Calculated properties

AuIn2 (space group Fm-3m, #225), neutral interstitial hydrogen atom, 24-atom cell, In-rich / GGA-PBEsol / E_f: 0.9 eV
Ga4P3As (space group P-4m2, #115), neutral gallium on the phosphorus site (site 2 of 2), 32-atom cell, from the pure elements / PW91 (remark: doubtful: it includes the strain energy of another functional's geometry) / E_f: 2.3 eV
AuCu3 (space group P-6m2, #187), neutral gold monovacancy, 36-atom cell, Au-rich / GGA-PBEsol / E_f: 0.3 eV
Si2N2O (space group Cmc21, #36), neutral nitrogen monovacancy, 30-atom cell, from the pure elements / GGA-PBE (remark: doubtful: it includes the strain energy of another functional's geometry) / E_f: 5.4 eV
ZrWAlC (space group P-6m2, #187), neutral carbon monovacancy, 32-atom cell, from the pure elements / GGA-PBEsol / E_f: 2.2 eV
NbSiC2 (space group P3m1, #156), neutral carbon monovacancy (next to 4 Nb), 32-atom cell, from the pure elements / DFT-LDA / E_f: 0.3 eV
rocksalt RbBr (space group Fm-3m, #225), neutral bromine monovacancy, 32-atom cell, Br-rich / GGA-PBE (remark: doubtful) / E_f: 4.1 eV
SiGe5N8 (space group Cc, #9), neutral silicon on the germanium site (site 1 of 5), 28-atom cell, from the pure elements / PET-OMat-S (machine-learned potential) / E_f: -2.3 eV
WMo3Se2Te6, neutral tungsten on the tellurium site (site 3 of 6) in a sheet, 24-atom cell, from the pure elements / rVV10 / E_f: 3.7 eV
Ge5Si7 (space group Cm), neutral Si vacancy (site 2 of 7), 36-atom cell, Ge-rich / GGA-PBE (remark: doubtful: it includes the strain energy of another functional's geometry) / E_f: 2.8 eV
TaN (space group P-3m1, #164), neutral tantalum monovacancy, 36-atom cell, N-rich / WC (remark: doubtful: it includes the strain energy of another functional's geometry) / E_f: 0.1 eV
Al3N2As (space group Imm2, #44), neutral arsenic monovacancy, 30-atom cell, from the pure elements / GGA-PBE / E_f: 1.1 eV
PbZnO2 (space group P4/nmm, #129), neutral lead on the zinc site, 32-atom cell, from the pure elements / TPSS (remark: doubtful: it includes the strain energy of another functional's geometry) / E_f: 1.6 eV
GaSe, neutral Se vacancy in a sheet, 36-atom cell, Ga-rich / GGA-PBEsol / E_f: 1.6 eV
WMo3S5Se3 (space group Pm), neutral Mo vacancy (next to 4 S and 2 Se), 24-atom cell, from the pure elements / DFT-LDA (remark: doubtful: it includes the strain energy of another functional's geometry) / E_f: 6.0 eV
NiCo2Ge2 (space group P3m1, #156), neutral interstitial boron atom, 30-atom cell, from the pure elements / PET-OMat-S (machine-learned potential) / E_f: 0.2 eV
WMo3S2Se6 (space group P3m1), neutral Se interstitial, 36-atom cell, from the pure elements / DFT-LDA (remark: doubtful: it includes the strain energy of another functional's geometry) / E_f: 2.6 eV
RbMg2AsSe (space group I-4m2, #119), neutral arsenic monovacancy, under -1% of biaxial strain in the (001) plane (on the ordered crystal's own axes), 25-atom cell, from the pure elements / GGA-PBE (remark: doubtful: it includes the strain energy of another functional's geometry) / E_f: 2.6 eV
zinc-blende CdTe (space group F-43m), neutral Cd vacancy, 32-atom cell, Cd-rich / r²SCAN+SOC (remark: doubtful: it includes the strain energy of another functional's geometry) / E_f: 2.3 eV
MoSTe (space group Cm, #8), neutral sulfur monovacancy (site 3 of 3), 27-atom cell, from the pure elements / r²SCAN+rVV10 / E_f: 3.7 eV
LiAgSe (space group P21), neutral Li interstitial, 24-atom cell, from the pure elements / WC (remark: doubtful: it includes the strain energy of another functional's geometry) / E_f: -0.2 eV
Zn4TeSe2S (space group P-42m), neutral Zn interstitial, 32-atom cell, from the pure elements / r²SCAN (remark: doubtful: it includes the strain energy of another functional's geometry) / E_f: 3.4 eV
WMoS2Te2 (space group Pmn21, #31), neutral sulfur monovacancy (site 2 of 2), 24-atom cell, from the pure elements / PBE+D3(BJ) / E_f: 3.2 eV
PbGeO4 (space group Cmmm, #65), neutral oxygen monovacancy (4-fold site), 24-atom cell, from the pure elements / SevenNet-l3i5+D3(BJ) (machine-learned potential) / E_f: 1.2 eV
W2MoGe2Si4 (space group Fmm2), neutral Ge-on-Si antisite (next to 4 Ge, 1 Mo, 1 Si and 4 W), 27-atom cell, from the pure elements / optB86b-vdW (remark: doubtful: it includes the strain energy of another functional's geometry) / E_f: 0.6 eV
Ce2ZrS6 (space group P-3m1, #164), neutral cerium monovacancy, 36-atom cell, from the pure elements / r²SCAN+D3(BJ)-ATM (remark: doubtful: it includes the strain energy of another functional's geometry) / E_f: 9.5 eV
MgGeN2 (space group P3m1, #156), neutral magnesium on the germanium site, 36-atom cell, from the pure elements / RPBE (remark: doubtful: it includes the strain energy of another functional's geometry) / E_f: 0.4 eV
VTa2NbC4 (space group Pmm2), neutral Nb-on-C antisite (site 4 of 4), 32-atom cell, from the pure elements / MACE-MPA-0 (machine-learned potential) / E_f: 4.6 eV
Y2Ru3Ni (space group R-3m), neutral Ni vacancy, 24-atom cell, from the pure elements / GGA-PBEsol / E_f: 2.3 eV
CrCl3 (space group P3212, #153), neutral chlorine monovacancy (site 2 of 3), 24-atom cell, Cl-rich / rev-vdW-DF2 / E_f: 2.7 eV
SnSiO4 (space group P2, #3), neutral oxygen monovacancy (site 4 of 6), 36-atom cell, from the pure elements / GGA-PBEsol / E_f: 2.0 eV
Sc2SeTe2 (space group P-6m2, #187), neutral selenium on the tellurium site, 35-atom cell, from the pure elements / MACE-MPA-0 (machine-learned potential) / E_f: -0.4 eV